DFT results

When Na_1 on Mo(110) is calculated with r²SCAN+rVV10, the distance to the nearest Mo atom (at the easiest hop's saddle) is 3.10 Å, the height above the clean surface's outermost atom (at the easiest hop's saddle) is 2.82 Å, the Bader charge (at the easiest hop's saddle) is 0.81 e and the magnitude of its Hirshfeld spin moment (at the easiest hop's saddle) is 0.00 μB.